Relaxed structures from a DFT study of the step SiMe3(NMe2) → SiMe3* + NMe2* on bare hexagonal La2O3(0001)

They can include metastable forms, forms that only their symmetry keeps from distorting, and reference structures, such as a clean host or a free molecule. Many lattices were held, and may come from another functional. Learned potentials proposed many of the starting structures, and made any amorphous part.

A slab (5 C, 15 H, 36 La, 1 N, 54 O and 1 Si atoms), relaxed in r2SCAN+rVV10 with the first 45 atoms held:
112
Lattice="11.7859 0 0 -5.893 10.2069 0 0 0 24" pbc="T T F"
O 1.963 1.134 4.75
O 5.891 1.134 4.75
O 9.82 1.134 4.75
O -0.001 4.536 4.75
O 3.927 4.536 4.75
O 7.856 4.536 4.75
O -1.966 7.938 4.75
O 1.963 7.938 4.75
O 5.891 7.938 4.75
La -0.001 2.267 5.353
La 3.928 2.267 5.353
La 7.856 2.267 5.353
La -1.965 5.67 5.353
La 1.963 5.67 5.353
La 5.892 5.67 5.353
La -3.93 9.072 5.353
La -0.001 9.072 5.353
La 3.928 9.072 5.353
O 3.926 0 6.856
O 7.855 0 6.856
O 11.784 0 6.856
O 1.962 3.402 6.856
O 5.891 3.402 6.856
O 9.819 3.402 6.856
O -0.002 6.805 6.856
O 3.926 6.805 6.856
O 7.855 6.805 6.856
La 1.96 1.131 8.335
La 5.888 1.131 8.335
La 9.817 1.131 8.335
La -0.005 4.533 8.335
La 3.924 4.533 8.335
La 7.853 4.533 8.335
La -1.969 7.936 8.335
La 1.96 7.936 8.335
La 5.888 7.936 8.335
O -0.004 2.265 8.991
O 3.924 2.265 8.991
O 7.853 2.265 8.991
O -1.968 5.668 8.991
O 1.96 5.668 8.991
O 5.889 5.668 8.991
O -3.933 9.07 8.991
O -0.004 9.07 8.991
O 3.924 9.07 8.991
O 1.902 1.138 10.721
O 9.863 1.143 10.709
O -0.022 4.517 10.756
O 7.863 4.543 10.805
O 3.935 4.557 10.795
O 1.938 7.942 10.823
O 5.896 7.917 10.776
O 5.898 1.113 10.871
O -1.956 7.923 10.867
La 7.914 2.241 11.419
La -0.009 2.273 11.423
La 3.863 2.256 11.427
La 1.942 5.656 11.442
La 5.895 5.674 11.416
La -3.936 9.097 11.446
La -1.95 5.647 11.456
La 0 9.063 11.502
La 3.928 9.086 11.456
O 3.602 0.219 12.853
O 8.253 0.169 12.923
O 9.802 3.299 12.929
O 1.969 3.411 12.902
O 5.887 3.383 12.989
O 0.074 6.547 12.954
O 7.759 6.816 12.99
O 5.817 10.087 13.017
O 3.918 6.874 13.054
O -0.002 9.196 13.983
La 5.864 1.294 14.325
La 9.794 1.204 14.438
La 3.923 4.547 14.448
La 7.815 4.52 14.431
La 5.989 7.876 14.407
La 1.992 1.106 14.465
La 0.006 4.512 14.461
La 1.809 7.808 14.532
La -1.926 7.878 14.494
O 0.011 2.254 15.029
O -2.022 5.597 14.951
O 3.933 2.289 15.104
O 7.82 2.276 15.117
O 1.982 5.593 15.12
O 5.887 5.657 15.098
O -3.887 9.031 15.093
O 3.887 9.023 15.549
N -0.044 7.757 16.334
H -1.311 9.531 16.493
H 0.433 9.824 16.595
C -0.345 9.076 16.848
H 0.165 5.793 17.049
H 6.66 8.784 17.13
Si 4.143 9.073 17.181
H 10.834 1.243 17.286
C -0.305 6.74 17.342
H 5.823 7.229 17.342
H 9.069 1.154 17.472
H -1.377 6.531 17.507
C 5.796 8.297 17.6
C 10.016 0.659 17.727
H 2.706 7.102 17.693
H -0.429 9.099 17.944
C 2.839 8.111 18.101
H 1.864 8.6 18.087
H 0.129 6.998 18.321
H 5.95 8.356 18.682
H 10.126 0.735 18.813
H 3.135 8 19.15

A slab (5 C, 15 H, 36 La, 1 N, 54 O and 1 Si atoms), relaxed in rev-vdW-DF2 with the first 45 atoms held:
112
Lattice="11.7859 0 0 -5.893 10.2069 0 0 0 24" pbc="T T F"
O 1.963 1.134 4.75
O 5.891 1.134 4.75
O 9.82 1.134 4.75
O -0.001 4.536 4.75
O 3.927 4.536 4.75
O 7.856 4.536 4.75
O -1.966 7.938 4.75
O 1.963 7.938 4.75
O 5.891 7.938 4.75
La -0.001 2.267 5.353
La 3.928 2.267 5.353
La 7.856 2.267 5.353
La -1.965 5.67 5.353
La 1.963 5.67 5.353
La 5.892 5.67 5.353
La -3.93 9.072 5.353
La -0.001 9.072 5.353
La 3.928 9.072 5.353
O 3.926 0 6.856
O 7.855 0 6.856
O 11.784 0 6.856
O 1.962 3.402 6.856
O 5.891 3.402 6.856
O 9.819 3.402 6.856
O -0.002 6.805 6.856
O 3.926 6.805 6.856
O 7.855 6.805 6.856
La 1.96 1.131 8.335
La 5.888 1.131 8.335
La 9.817 1.131 8.335
La -0.005 4.533 8.335
La 3.924 4.533 8.335
La 7.853 4.533 8.335
La -1.969 7.936 8.335
La 1.96 7.936 8.335
La 5.888 7.936 8.335
O -0.004 2.265 8.991
O 3.924 2.265 8.991
O 7.853 2.265 8.991
O -1.968 5.668 8.991
O 1.96 5.668 8.991
O 5.889 5.668 8.991
O -3.933 9.07 8.991
O -0.004 9.07 8.991
O 3.924 9.07 8.991
O 1.902 1.137 10.725
O 9.864 1.141 10.713
O -0.022 4.518 10.76
O 7.863 4.542 10.808
O 3.934 4.557 10.798
O 1.938 7.941 10.827
O 5.895 7.919 10.781
O 5.897 1.116 10.875
O -1.956 7.923 10.871
La 7.915 2.24 11.425
La -0.009 2.273 11.428
La 3.862 2.257 11.433
La 5.895 5.674 11.422
La -1.95 5.646 11.462
La 1.942 5.656 11.451
La -3.937 9.097 11.454
La 0.001 9.065 11.511
La 3.927 9.086 11.463
O 3.6 0.222 12.863
O 8.251 0.174 12.928
O 9.806 3.298 12.938
O 1.965 3.41 12.915
O 5.885 3.388 13.005
O 0.074 6.542 12.972
O 7.756 6.812 13.001
O 5.816 10.088 13.029
O 3.919 6.87 13.072
O -0.001 9.195 13.996
La 5.863 1.297 14.339
La 7.812 4.52 14.449
La 5.982 7.877 14.425
La 1.99 1.104 14.481
La 9.794 1.198 14.452
La 0.004 4.506 14.474
La 3.923 4.547 14.467
La -1.926 7.875 14.513
La 1.807 7.804 14.562
O -2.022 5.594 14.978
O 0.008 2.248 15.061
O 3.93 2.288 15.13
O 7.82 2.274 15.14
O 5.886 5.658 15.129
O -3.889 9.029 15.113
O 1.979 5.589 15.151
O 3.888 9.024 15.587
N -0.048 7.769 16.368
H -1.341 9.538 16.522
H 0.416 9.851 16.622
C -0.362 9.091 16.878
H 0.167 5.793 17.083
H 6.689 8.798 17.172
Si 4.156 9.079 17.236
H 10.845 1.265 17.335
C -0.316 6.744 17.373
H 5.851 7.228 17.399
H 9.066 1.17 17.537
H -1.398 6.529 17.526
C 5.823 8.305 17.652
C 10.024 0.675 17.785
H 2.744 7.079 17.776
H -0.446 9.116 17.983
H 1.866 8.582 18.147
C 2.856 8.104 18.172
H 0.106 7.007 18.367
H 5.977 8.373 18.743
H 10.145 0.743 18.88
H 3.157 8.017 19.23

A slab (5 C, 15 H, 36 La, 1 N, 54 O and 1 Si atoms), relaxed in PBEsol with the first 45 atoms held:
112
Lattice="11.7859 0 0 -5.893 10.2069 0 0 0 24" pbc="T T F"
O 1.963 1.134 4.75
O 5.891 1.134 4.75
O 9.82 1.134 4.75
O -0.001 4.536 4.75
O 3.927 4.536 4.75
O 7.856 4.536 4.75
O -1.966 7.938 4.75
O 1.963 7.938 4.75
O 5.891 7.938 4.75
La -0.001 2.267 5.353
La 3.928 2.267 5.353
La 7.856 2.267 5.353
La -1.965 5.67 5.353
La 1.963 5.67 5.353
La 5.892 5.67 5.353
La -3.93 9.072 5.353
La -0.001 9.072 5.353
La 3.928 9.072 5.353
O 3.926 0 6.856
O 7.855 0 6.856
O 11.784 0 6.856
O 1.962 3.402 6.856
O 5.891 3.402 6.856
O 9.819 3.402 6.856
O -0.002 6.805 6.856
O 3.926 6.805 6.856
O 7.855 6.805 6.856
La 1.96 1.131 8.335
La 5.888 1.131 8.335
La 9.817 1.131 8.335
La -0.005 4.533 8.335
La 3.924 4.533 8.335
La 7.853 4.533 8.335
La -1.969 7.936 8.335
La 1.96 7.936 8.335
La 5.888 7.936 8.335
O -0.004 2.265 8.991
O 3.924 2.265 8.991
O 7.853 2.265 8.991
O -1.968 5.668 8.991
O 1.96 5.668 8.991
O 5.889 5.668 8.991
O -3.933 9.07 8.991
O -0.004 9.07 8.991
O 3.924 9.07 8.991
O 1.898 1.137 10.694
O 9.868 1.141 10.678
O -0.025 4.52 10.73
O 5.894 7.917 10.738
O 5.895 1.114 10.844
O 7.864 4.546 10.78
O 3.938 4.556 10.762
O -1.956 7.92 10.839
O 1.939 7.943 10.792
La 7.921 2.236 11.383
La -0.009 2.276 11.387
La 3.855 2.255 11.392
La -1.951 5.646 11.417
La 1.946 5.654 11.405
La 5.893 5.68 11.377
La -3.94 9.096 11.412
La 3.931 9.086 11.421
La 0.002 9.064 11.459
O 3.588 0.224 12.794
O 1.97 3.42 12.824
O 8.26 0.188 12.853
O 9.801 3.284 12.859
O 5.886 3.384 12.946
O 0.089 6.554 12.902
O 7.74 6.824 12.935
O 3.928 6.856 12.995
O 5.816 10.054 12.959
O -0.006 9.204 13.93
La 5.864 1.311 14.246
La 7.806 4.521 14.338
La 5.991 7.873 14.337
La 1.999 1.094 14.388
La 9.788 1.206 14.359
La 0.009 4.507 14.366
La 3.928 4.55 14.36
La -1.921 7.871 14.421
La 1.795 7.789 14.454
O -2.021 5.594 14.83
O 0.016 2.25 14.911
O 3.929 2.292 15.003
O 7.818 2.287 15.02
O 1.979 5.579 15.022
O 5.889 5.648 15.008
O -3.878 9.028 15.012
O 3.861 9.022 15.447
N -0.03 7.71 16.247
H -1.409 9.405 16.457
H 0.329 9.802 16.538
C -0.402 8.994 16.786
H 0.344 5.755 16.927
H 6.673 8.74 16.964
H 10.902 1.265 17.091
Si 4.152 9.097 17.083
C -0.24 6.652 17.218
H 5.784 7.196 17.217
H -1.302 6.336 17.334
H 9.129 1.21 17.374
C 5.799 8.276 17.468
C 10.089 0.7 17.591
H 2.742 7.14 17.73
H -0.474 8.986 17.895
H 1.845 8.658 17.972
C 2.84 8.191 18.058
H 0.131 6.93 18.23
H 5.989 8.339 18.555
H 10.259 0.795 18.678
H 3.114 8.179 19.128
